Computed values

formula	space group	method	bulk modulus B [GPa]
F48 Fe15 Mn1 Rb16	#69	r²SCAN+U	73